{"formula": "CLaMgY2", "sg": "No. 123", "xc": "r2SCAN meta-GGA", "electric field gradient (EFG) Vzz at lanthanum nuclei [×10²¹ V/m²]": -31.9, "asymmetry parameter η of the La EFG tensor": 0.00, "magnitude of the La quadrupole coupling constant [MHz]": 159, "maximum lanthanum nuclear quadrupole resonance (NQR) frequency [MHz]": 34.1, "electric field gradient (EFG) Vzz at yttrium nuclei [×10²¹ V/m²]": -23.1, "asymmetry parameter η of the Y EFG tensor": 0.07}
{"formula": "Te2Ti3", "sg": "No. 139", "xc": "r²SCAN+rVV10", "DOS(EF) (with SOC) [per eV per atom]": 0.68}
{"formula": "MnInIBr2", "sg": "P21/m", "xc": "r²SCAN+U+rVV10", "hole density-of-states effective mass [m₀]": 2.7, "effective density of states for holes at T = 300 K [per cm³]": 1.1e+20, "ΔE to next VB (same spin) [eV]": 0.56}
{"formula": "Cl4Na2Pd", "sg": "No. 130", "xc": "r2SCAN meta-GGA", "electric field gradient (EFG) Vzz at sodium nuclei [×10²¹ V/m²]": -0.44, "asymmetry parameter η of the Na EFG tensor": 0.77, "magnitude of the Na quadrupole coupling constant [MHz]": 1.10, "maximum sodium nuclear quadrupole resonance (NQR) frequency [MHz]": 0.602, "electric field gradient (EFG) Vzz at chlorine nuclei [×10²¹ V/m²]": 17.1, "asymmetry parameter η of the Cl EFG tensor": 0.11}
{"formula": "AsBaIn", "sg": "No. 62", "xc": "r²SCAN+rVV10", "normalized first moment of the occupied As 4s projected density of states about EF [eV]": -10.73, "per-atom electron population of the occupied As(4p) states": 4.4, "normalized first moment of the occupied As 4p projected density of states about EF [eV]": -2.49}
{"formula": "Co4Ni3O12Y", "sg": "No. 204", "xc": "r²SCAN+U", "E above hull [meV/atom]": 68, "mass density [g/cm^3]": 6.40}
{"formula": "NaNpSn2I8", "sg": "P2/m", "xc": "r²SCAN+U", "E_form [eV atom⁻¹]": -0.96}
{"formula": "Co4CuNi7", "sg": "No. 164", "xc": "r2SCAN meta-GGA", "free-carrier plasma frequency [eV]": 6.92, "Fermi-surface rms average of vF [×10⁵ m/s]": 4.57, "λ × ρ0 [×10⁻¹⁶ Ω m²]": 5.91, "lowest plasma frequency ωp [eV]": 5.49, "plasma frequency along the direction where it is highest [eV]": 7.53, "ρ0λ along the best axis [×10⁻¹⁶ Ω m²]": 4.57}